K6OSeS in P3m1, superlattice, 1/1 stacking | PBEsol | mean atomic volume: 27.1 A^3/atom